DFT results

crystal; symmetry; case; functional; remark; result
B3 AlAs; -; Cd substitutional on Al (Cd_Al); DD-RSH-CAM; this charge state isn't settled; "d_min(Cd–As), q = 0 2.56 Å; off-center distance of the Cd dopant, charge state 0 0.06 Å"
zinc-blende GaAs; F4̄3m; Cd substitutional on Ga (Cd_Ga); HSE06; -; "d_min(Cd–As), q = 0 2.55 Å; off-center distance of the Cd dopant, charge state 0 0.02 Å; d_min(Cd–As), q = -1 2.54 Å; off-center distance of the Cd dopant, charge state -1 0.03 Å"